{"formula": "HfO2(001) (monoclinic, hydroxylated, bridging OH at 7.6 nm⁻²)", "case": "surface O atom (bonded to 2 Hf, and to Mo of the adsorbate; 0.1 Å below the adsorbate-free surface's top heavy atom; O-Hf 2.05 to 2.14 Å, O-adsorbate Mo 2.00 Å; one of 2 alike) beside the adsorbed product of the step O-H* + O-MoO2Cl* → (O)2MoO2* + HCl (earlier: MoO2Cl2 binds at O-H and loses Cl as HCl), adsorbate coverage of 0.95 per nm²", "xc": "HSE06 ΔSCF on r²SCAN+rVV10 geometries", "remark": "its lab check passed, but had no case like this; the product may have lower forms", "EB(O 1s) (adsorbate-free surface E_vac = 0, calibrated to one experimental line) [eV]": 535.38, "binding energy offset of the oxygen 1s photoemission peak from the substrate's own peak [eV]": 0.07}